DFT results

N12-SX run on (10-11) Rb2HfCl6 surface (space group R-3, no. 148), 11.6 Å thick layer finished: calculated band gap = 5.69 eV